r2SCAN meta-GGA gives AuPtBa6 (P-31c) a Vzz(Ba) of -7.85 ×10²¹ V/m², a quadrupole asymmetry parameter for barium of 0.31, an absolute value of the nuclear quadrupole coupling constant of barium of 44.8 MHz, a frequency of the uppermost Ba NQR line of 22.8 MHz, a Vzz(Pt) of 0.76 ×10²¹ V/m² and a quadrupole asymmetry parameter for platinum of 0.00.
When Sb2Se3 (Pnma) is measured, a = 11.68 Å (300 K, on the paper's own axes). revTPSS gives orthorhombic diantimony triselenide an a of 12.000 Å, a b lattice parameter of 3.980 Å and a cell length c of 11.578 Å.
r2SCAN+SOC predicts that GaCoMn2 (Imm2) has a magnetocrystalline anisotropy constant of 0.19 MJ/m³ and a magnetocrystalline anisotropy energy of 0.021 meV per magnetic atom.
r2SCAN+rVV10 predicts that RbKHgBr4 (P21/m) has a Vzz(Hg) of 7.41 ×10²¹ V/m², a quadrupole asymmetry parameter for mercury of 0.15, an absolute value of the nuclear quadrupole coupling constant of mercury of 69.4 MHz and a frequency of the uppermost Hg NQR line of 34.8 MHz.
HSE06 hybrid DFT gives Co on Nb's site in amorphous Nb2O5 (mean over sites) (remark: this method missed its lab check; a learned potential made the glass) a vertical (Franck–Condon) -2 → -3 transition level above the VBM of 3.56 eV and a vertical transition level (-2 → -3), depth below the conduction band minimum of 0.76 eV.
r2SCAN with HSE06 band edges predicts that V on Al's site in kyanite (Al2SiO5) (P-1) (site 2i at 0.45 0.7 0.7, in the growth that favours it most) has an E_f(q = +2, EF = E_VBM) of -3.77 eV, an E_f(q = +1, EF = E_VBM) of -2.45 eV, an E_f(q = 0, EF = E_VBM) of 0.27 eV and an E_f(q = -1, EF = E_VBM) of 5.39 eV.
r2SCAN+rVV10 with HSE06 band edges predicts that cubic PbS (100)/orthorhombic Pb2OClF (010) (remark: this method missed its lab check) has a conduction-band edge of PbS above that of Pb2OClF of -0.24 eV.
HSE06+SOC predicts that CB electrons in β-indium(II) selenide has a peak relaxation-time-normalized power factor at 300 K of 1.4 ×10¹⁰ W/(m K² s), a peak relaxation-time-normalized power factor at 600 K of 4.3 ×10¹⁰ W/(m K² s) and a peak relaxation-time-normalized power factor at 900 K of 15 ×10¹⁰ W/(m K² s).
HSE06+SOC predicts that holes in CuLaO2 (P63/mmc) has a Seebeck coefficient at 600 K and a carrier concentration of 1e+18 cm⁻³ of 828 μV K⁻¹, a Seebeck coefficient at 600 K and a carrier concentration of 1e+19 cm⁻³ of 629 μV K⁻¹, a Seebeck coefficient at 600 K and a carrier concentration of 1e+20 cm⁻³ of 431 μV K⁻¹ and a Seebeck coefficient at 600 K and a carrier concentration of 1e+21 cm⁻³ of 233 μV K⁻¹.
r2SCAN meta-GGA gives GaCuPt2Sr (I-4m2) a Vzz(Pt) of -14.7 ×10²¹ V/m² and a quadrupole asymmetry parameter for platinum of 0.18.
r2SCAN meta-GGA gives amorphous Bi64La21Nb15 oxide (remark: a learned potential made the glass) a static relative permittivity of 26.205.
r2SCAN meta-GGA predicts that AgIrLa3 (Pnma) has a Vzz(Ir) of 38.5 ×10²¹ V/m², a quadrupole asymmetry parameter for iridium of 0.15, an absolute value of the nuclear quadrupole coupling constant of iridium of 760 MHz and a frequency of the uppermost Ir NQR line of 381 MHz.
r2SCAN+SOC gives MnMg15 (P-6m2) an orbital moment μL of Mn for spins parallel to the c axis of 0.016 Bohr magnetons and a manganese orbital moment m_orb for S ∥ a of 0.016 Bohr magnetons.
r2SCAN with HSE06 band edges gives Co_{Nb} in barium metaniobate (Pbam) (defect formation energy minimized over growth conditions) a defect formation energy at mid-gap of 1.96 eV.
HSE06 hybrid DFT predicts that N on Sn's site in half-Heusler ZrNiSn (F-43m) (remark: further charges may be stable) has a (+/0) donor level above the valence band of 0.18 eV and a (+/0) donor level below the conduction band of 0.40 eV.
r2SCAN+SOC predicts that Co3Fe (Pmma) has an iron orbital moment m_orb for S ∥ a of 0.052 Bohr magnetons and a Fe orbital moment for magnetization along the b axis of 0.053 Bohr magnetons.
r2SCAN+SOC predicts that Sc4Co2NiIr (R-3m) has a magnetocrystalline anisotropy constant of 1.60 MJ/m³ and a magnetocrystalline anisotropy energy of 0.43 meV per magnetic atom.
HSE06 hybrid DFT predicts that the H_{i}–Ca_{La} complex in rhombohedral perovskite lanthanum aluminium oxide (remark: shallow levels aren't counted) has a most positive stable net charge of 1 e and a lowest stable charge state q_min of -2 e.
r2SCAN meta-GGA predicts that Eu-151 Moessbauer spectrometry of CoEuCeH6 (F-43m) has a europium isomer shift referenced to EuF3 of -10.2 mm/s, a Mössbauer quadrupole coupling of europium of -0.50 mm/s, a Vzz(Eu) of -0.40 ×10²¹ V/m² and a quadrupole asymmetry parameter for europium of 0.00.
r2SCAN+SOC predicts that Pt3PdMn2 (Pmc21) has a magnetocrystalline anisotropy constant of 1.42 MJ/m³ and a magnetocrystalline anisotropy energy of 0.40 meV per magnetic atom.
r2SCAN+rVV10 gives Au-197 Moessbauer spectrometry of AuMn5Cl12 (C2/m) an Au Mössbauer ΔEQ of 1.86 mm/s, a Vzz(Au) of 17.5 ×10²¹ V/m² and a quadrupole asymmetry parameter for gold of 0.02.
r2SCAN+SOC gives PdCo2Mg2Sc5 (P4/mbm) a magnetocrystalline anisotropy constant of -0.13 MJ/m³ and a magnetocrystalline anisotropy energy of -0.081 meV per magnetic atom.
r2SCAN+rVV10 gives I4/mcm Fe2B(001) on I41md NbAs(001) (remark: the work of separation and contact potential missed their lab checks) a work per unit area to separate the interface into two free surfaces of 3.42 J/m^2 and a contact potential difference Φ(Fe2B) − Φ(NbAs) of 0.85 eV.
r2SCAN+SOC gives AlCo4Mn3 (I4/mmm) a magnetocrystalline anisotropy constant of -0.23 MJ/m³ and a magnetocrystalline anisotropy energy of -0.019 meV per magnetic atom.